DFT results

intermetallic MnFe6Al3 (P21/m) by r2SCAN meta-GGA -> Mn 3d orbital occupancy per atom 5.8, E_F-referenced center of mass of the occupied Mn 3d partial DOS -2.27 eV, Fe 3d orbital occupancy per atom 6.8, E_F-referenced center of mass of the occupied Fe 3d partial DOS -2.49 eV, Al 3p orbital occupancy per atom 2.6, E_F-referenced center of mass of the occupied Al 3p partial DOS -3.93 eV